Computed values

ωB97X-D3(BJ) run on gas-phase proton-transfer reaction Nb(CH3O)5 + HCl → Nb(CH3O)4Cl + CH3OH finished: length of the newly formed Nb–Cl bond in the first product = 2.39 angstrom, Mayer bond order (MBO) of the newly formed Nb–Cl bond in the first product = 0.84, charge on Nb in the first product from Hirshfeld population analysis = 0.94 e, distance between the newly bonded H and O atoms in the second product = 0.96 angstrom, Mayer bond order between the newly bonded H and O atoms in the second product = 0.98